{"compound": "monoclinic ScY2La3Te6", "space_group": "C2/m, #12", "system": "neutral Sc-on-La antisite defect (site 1 of 2), 36-atom simulation cell", "method": "TM", "D(E) averaged from about 0.4 eV below to about 0.4 eV above EF [states/eV per atom]": 0.719}
{"compound": "ScAgGa", "space_group": "Immm", "system": "(100) surface, 8.9 Å film", "method": "HSE06", "theoretical band-gap energy [eV]": 0.00}
{"compound": "hexagonal CaBSi", "space_group": "P-6m2, #187", "system": "(11-20) surface, film 8.8 angstroms in thickness", "method": "HISS", "remark": "doubtful: it includes the strain energy of another functional's geometry", "E_surf [J/m2]": 1.59}
{"compound": "delta-SnAu", "system": "substitutional Li on the Au site, site fraction 1/16", "method": "HSEsol", "remark": "doubtful", "D(E) averaged from about 0.4 eV below to about 0.4 eV above EF [states/eV per atom]": 0.274}
{"compound": "tetragonal Rh4Mo", "space_group": "I4/m, #87", "system": "(110) surface, film 4.3 angstroms in thickness", "method": "HSE06", "remark": "doubtful: it includes the strain energy of another functional's geometry", "E_surf [J/m2]": 2.75}
{"compound": "monoclinic Zn2Pb3S2Te3", "space_group": "Cm, #8", "system": "(010) surface, film 6.1 angstroms in thickness", "method": "r²SCAN", "E_surf [J/m2]": 0.38}
{"compound": "tetragonal BiMg8", "space_group": "I4/mmm, #139", "system": "(001) surface, film 8.9 angstroms in thickness", "method": "r2SCAN+D3(BJ)", "remark": "doubtful", "D(E) averaged from about 0.2 eV below to about 0.2 eV above EF [states/eV per atom]": 0.492}
{"compound": "monoclinic AlBN2", "space_group": "Pc, #7", "system": "(010) surface, film 16.9 angstroms in thickness", "method": "r2SCAN+rVV10", "remark": "doubtful: it includes the strain energy of another functional's geometry", "E_surf [J/m2]": 2.66}
{"compound": "cubic AlAgPdHf", "space_group": "F-43m, #216", "system": "(110) surface, film 6.8 angstroms in thickness", "method": "r²SCAN", "vacuum work function [eV]": 4.27}
{"compound": "tetragonal Ga4Ca", "space_group": "I4/mmm, #139", "system": "substitutional Sr on the Ca site, site fraction 1/9", "method": "r2SCAN+SOC", "remark": "doubtful: it includes the strain energy of another functional's geometry", "substitution energy [eV]": -0.25}
{"compound": "LaRuFeSi2", "space_group": "I-4m2", "system": "Y substituting for La, 1 in 5", "method": "rSCAN", "D(E) averaged from about 0.4 eV below to about 0.4 eV above EF [states/eV per atom]": 0.634}
{"compound": "orthorhombic SnPbS2", "space_group": "Pmmn, #59", "method": "PBEsol", "volume per atom [A^3/atom]": 24.6}
{"compound": "MgZn2SSe2", "space_group": "P3m1", "system": "(11-20) surface, 8.0 Å film", "method": "AM05", "remark": "doubtful: it includes the strain energy of another functional's geometry", "E_surf [J/m2]": 0.43}
{"compound": "PbVAsO6", "space_group": "P312", "system": "(11-20) surface, 5.0 Å film", "method": "HSE06", "VBM depth below vacuum [eV]": 8.65}
{"compound": "orthorhombic NiTbMg", "space_group": "Cmcm, #63", "system": "(110) surface, film 10.4 angstroms in thickness", "method": "PBEsol", "D(E) averaged from about 0.2 eV below to about 0.2 eV above EF [states/eV per atom]": 3.028, "spin polarization near the Fermi level [%]": -75.37, "maximum spin magnetic moment on a single atom [μ_B]": 5.910}
{"compound": "trigonal Ga2AlFe9", "space_group": "P-3m1, #164", "method": "SevenNet-l3i5 (machine-learned potential)", "ΔEf [eV atom⁻¹]": -0.23}
{"compound": "monoclinic ZnSrOTe", "space_group": "P21, #4", "system": "substitutional Cd on the Zn site, site fraction 1/8", "method": "HSE06", "substitution energy [eV]": 0.48}
{"compound": "cubic InRhZrMg", "space_group": "F-43m, #216", "system": "(110) surface, film 11.6 angstroms in thickness", "method": "r2SCAN+SOC", "E_surf [J/m2]": 1.50}
{"compound": "orthorhombic Sc3S4", "space_group": "Cmmm, #65", "method": "WC", "K0 [GPa]": 82}
{"compound": "orthorhombic PdHfSb", "space_group": "Pnma, #62", "method": "PBEsol", "D(E) averaged from about 0.4 eV below to about 0.4 eV above EF [states/eV per atom]": 0.424}
{"compound": "Mg5PdAl", "space_group": "P4/mmm", "system": "Cu substituting for Mg (14-fold site), 1 in 20", "method": "SevenNet-l3i5 (machine-learned potential)", "substitution energy [eV]": 0.25}
{"compound": "PtPdZn4", "system": "(100) film, about 8 Å thick (on the ordered crystal's own axes)", "method": "HSE06", "D(E) averaged from about 0.2 eV below to about 0.2 eV above EF [states/eV per atom]": 0.259}
{"compound": "NiAg2Al4", "space_group": "I4mm", "system": "(100) surface, 4.3 Å film", "method": "PBEsol", "vacuum work function [eV]": 4.36}
{"compound": "trigonal ordered Ta0.5Nb0.5MoC", "space_group": "P3m1, #156", "system": "substitutional W on the Ta site, site fraction 1/4", "method": "HSE06", "substitution energy [eV]": 1.26}
{"compound": "tetragonal ordered Ni3In0.5Ga0.5", "space_group": "P4/mmm, #123", "system": "neutral In-on-Ni antisite defect (next to 4 In and 8 Ni), 32-atom supercell, referenced to the pure elements", "method": "r2SCAN+rVV10", "defect formation enthalpy ΔHf [eV]": 0.86}
{"compound": "tetragonal AlNi2Ti2", "space_group": "P4/mbm, #127", "method": "SevenNet-l3i5 (machine-learned potential)", "volume per atom [A^3/atom]": 13.9}
{"compound": "rhombohedral Hf2GeSb", "space_group": "R3m, #160", "system": "neutral interstitial N atom, 28-atom simulation cell", "method": "HISS", "D(E) averaged from about 0.4 eV below to about 0.4 eV above EF [states/eV per atom]": 0.342}
{"compound": "trigonal ordered WS0.5Te1.5", "space_group": "P-3m1, #164", "system": "substitutional Nb on the W site (next to 6 Te), with 25% niobium", "method": "LDA", "remark": "doubtful: the moment doesn't fit the electron count, so bands are partly filled on this k-mesh", "total spin magnetic moment of the cell [μ_B]": 0.569, "maximum spin magnetic moment on a single atom [μ_B]": 0.207}
{"compound": "CrFeNi14", "space_group": "P4/mmm", "system": "Au substituting for Ni (site 1 of 5), 1 in 28", "method": "r2SCAN+rVV10", "D(E) averaged from about 0.4 eV below to about 0.4 eV above EF [states/eV per atom]": 1.047, "spin polarization near the Fermi level [%]": -42.00, "total spin magnetic moment of the cell [μ_B]": 29.94, "maximum spin magnetic moment on a single atom [μ_B]": 3.189}
{"compound": "tetragonal Al2InZr", "space_group": "I-4m2, #119", "system": "neutral Zr vacancy, 36-atom simulation cell", "method": "r²SCAN", "D(E) averaged from about 0.4 eV below to about 0.4 eV above EF [states/eV per atom]": 0.360}
{"compound": "beta-Ga2Se3", "system": "substitutional C on the Ga site (site 2 of 2), site fraction 1/12", "method": "HSE06", "substitution energy [eV]": 5.29}
{"compound": "tetragonal AuPt2Sc3", "space_group": "P4/mmm, #123", "system": "neutral Pt vacancy, 24-atom simulation cell", "method": "r²SCAN", "average outward breathing displacement of the defect's nearest neighbours [Å]": -0.028, "maximum atomic displacement in the host lattice [Å]": 0.158}